Simulation summary

5-layer stack of WS2 in AbA BcB CaC BcB CbC stacking, sites labeled bottom to top, uppercase for anions and lowercase for cations; DFT (LDA) (remark: not checked against measurements); interlayer distance between the facing atomic planes of layers 1 and 2 from the bottom 2.936 Å; interlayer distance between the facing atomic planes of layers 2 and 3 from the bottom 2.940 Å; interlayer distance between the facing atomic planes of layers 3 and 4 from the bottom 2.942 Å; interlayer distance between the facing atomic planes of layers 4 and 5 from the bottom 2.949 Å
a stack of MoSe2, MoSe2 and WSe2 (bottom to top) in AbA BaB CbC stacking, sites lettered from the bottom, anions in capitals, strained to a common lattice; rev-vdW-DF2 (remark: not checked against measurements); interlayer distance between the facing atomic planes of layers 1 and 2 from the bottom 3.164 Å; interlayer distance between the facing atomic planes of layers 2 and 3 from the bottom 3.167 Å
4-layer MoSe₂ with AbA BaB AcA CaC stacking, sites labeled bottom to top, uppercase for anions and lowercase for cations; r2SCAN+rVV10; interlayer distance between the facing atomic planes of layers 1 and 2 from the bottom 3.255 Å; interlayer distance between the facing atomic planes of layers 2 and 3 from the bottom 3.246 Å; interlayer distance between the facing atomic planes of layers 3 and 4 from the bottom 3.255 Å
MoS₂-WS₂-MoS₂ sandwich structure with AbA-CaC-AcA stacking order from bottom to top, anion positions in capital letters, lowest plane first, strained to remove the lattice mismatch; optB86b-vdW (remark: not checked against measurements); interlayer distance between the facing atomic planes of layers 1 and 2 from the bottom 3.053 Å; interlayer distance between the facing atomic planes of layers 2 and 3 from the bottom 3.066 Å
5-layer stack of BN in Ab Bc Ca Ac Ba stacking, sites labeled bottom to top, uppercase for anions and lowercase for cations; DFT (LDA) (remark: not checked against measurements); interlayer distance between the facing atomic planes of layers 1 and 2 from the bottom 3.228 Å; interlayer distance between the facing atomic planes of layers 2 and 3 from the bottom 3.234 Å; interlayer distance between the facing atomic planes of layers 3 and 4 from the bottom 3.260 Å; interlayer distance between the facing atomic planes of layers 4 and 5 from the bottom 3.229 Å
a 5-layer stack of WSe2 in AbA CaC AcA CaC AbA stacking, sites lettered from the bottom, anions in capitals; r2SCAN+rVV10; interlayer distance between the facing atomic planes of layers 1 and 2 from the bottom 3.279 Å; interlayer distance between the facing atomic planes of layers 2 and 3 from the bottom 3.258 Å; interlayer distance between the facing atomic planes of layers 3 and 4 from the bottom 3.258 Å; interlayer distance between the facing atomic planes of layers 4 and 5 from the bottom 3.279 Å
5-layer stack of MoS2 in AbA CaC AcA BaB AbA stacking, sites labeled bottom to top, uppercase for anions and lowercase for cations; optB86b-vdW (remark: not checked against measurements); interlayer distance between the facing atomic planes of layers 1 and 2 from the bottom 3.039 Å; interlayer distance between the facing atomic planes of layers 2 and 3 from the bottom 3.059 Å; interlayer distance between the facing atomic planes of layers 3 and 4 from the bottom 3.038 Å; interlayer distance between the facing atomic planes of layers 4 and 5 from the bottom 3.060 Å
4-layer stack of GaSe in AbbA BccB AbbA BccB stacking, sites labeled bottom to top, uppercase for anions and lowercase for cations; rev-vdW-DF2 (remark: not checked against measurements); interlayer distance between the facing atomic planes of layers 1 and 2 from the bottom 3.212 Å; interlayer distance between the facing atomic planes of layers 2 and 3 from the bottom 3.210 Å; interlayer distance between the facing atomic planes of layers 3 and 4 from the bottom 3.213 Å
4-layer stack of H-MoTe2 in AbA BcB CaC AbA stacking, sites labeled bottom to top, uppercase for anions and lowercase for cations; r2SCAN+rVV10; interlayer distance between the facing atomic planes of layers 1 and 2 from the bottom 3.567 Å; interlayer distance between the facing atomic planes of layers 2 and 3 from the bottom 3.561 Å; interlayer distance between the facing atomic planes of layers 3 and 4 from the bottom 3.568 Å
a stack of α-In2Se3-type In2S3 (fourfold side down), α-In2Se3-type In2S3 (fourfold side up) and α-In2Se3-type In2S3 (fourfold side down) (bottom to top) in AbBcA BaCcB CaAbC stacking, sites lettered from the bottom, anions in capitals; rev-vdW-DF2 (remark: not checked against measurements); interlayer distance between the facing atomic planes of layers 1 and 2 from the bottom 2.891 Å; interlayer distance between the facing atomic planes of layers 2 and 3 from the bottom 2.957 Å